crystal & space group & case & functional & remark & formation energy [eV] \\
\hline
Sn$_{3}$Si$_{13}$ & R3m & neutral silicon vacancy (site 1 of 13), silicon-rich, 48 atoms/cell & SevenNet-0 (machine-learned potential) & - & 0.2 \\
Mg$_{3}$Y$_{3}$IrAgCu & P3 & neutral magnesium vacancy, 27-atom simulation cell, with respect to the elemental phases & vdW-DF-C09 & doubtful: it includes the strain energy of another functional's geometry & 1.8 \\
In$_{8}$Te$_{3}$Se$_{2}$S$_{3}$ & Cm & neutral selenium vacancy (site 1 of 2), 48-atom simulation cell, with respect to the elemental phases & PBEsol & - & 1.0 \\
InCu$_{3}$O$_{2}$ & Ibam & neutral copper vacancy (site 1 of 2), 36-atom simulation cell, with respect to the elemental phases & PET-MAD-S 1.6 (machine-learned potential) & - & 0.1 \\